Simulation summary

Crystal & Case & Method & Remark & Result \\
\hline
an O vacancy near the interface of amorphous SiO2 on amorphous InGaZnO4 (model 2) & 1.2 Å into the amorphous InGaZnO4 from interface 1 & TASK & one site in one model; one charge is only metastable; the glass itself may hold the carrier; the defect moves or rebonds away from this site; a lower state of another sort isn't counted; an unsure charge correction; a lower structure may be missing; the same calculation in HSE06 missed its lab check & thermodynamic transition level ε(+2/0) relative to the valence band maximum of amorphous InGaZnO₄ 2.64 eV \\
C_O + H near the interface of amorphous Al₂O₃ on amorphous InGaZnO₄ & distance from interface 2 into the amorphous InGaZnO₄: 0.1 Å & r²SCAN & one site in one model; a metastable level in HSE06; the glass itself may hold the carrier; the defect moves or rebonds away from this site; includes a wider rearrangement of the stack; an unsure charge correction; its depth differs with its charge; the same calculation in HSE06 missed its lab check & thermodynamic transition level ε(+4/+3) relative to the valence band maximum of amorphous InGaZnO₄ 0.30 eV \\